DFT results

With r2SCAN ΔSCF, we obtain for a Hf atom (bonded to 6 O at 1.91 to 2.25 Å and 1 Cl at 2.42 Å; bonded to the added Cl; 3.0 Å into the orthorhombic Hf0.5Zr0.5O2 from the electrode's outer plane that the polarization points towards) at Cl on O's site (1.5 Å into the orthorhombic Hf0.5Zr0.5O2 from the electrode's outer plane that the polarization points towards) in a stack of orthorhombic Hf₀.₅Zr₀.₅O₂ capacitor with TiN(111) electrodes and an excess of 5.6 oxygen atoms per nm² (remark: atoms' shifts narrowly missed their lab check; one small model of the interface; the oxide has a head-to-head domain wall; a final state screened by an electron from the metal, up to 1 eV under the poorly screened one; the oxide's binding energies are probably too high) a Hf 4f chemical shift with respect to HfF₄ vapour (solid's binding energy from the Fermi level, vapour's from the vacuum level) of -8.26 eV.
Calculations on substitutional mercury on the titanium site (Hg_Ti) in rutile (TiO₂) (μ_tot(q = +2) = 0 μB, μ_tot(q = +1) = 1 μB) with HISS (remark: one charge is never the lowest (negative U); depends on the cell's size; this method missed its lab check) yield a (+2/+1) defect level above the top of the valence band of 1.30 eV and a (+2/+1) defect level below the bottom of the conduction band of 2.85 eV.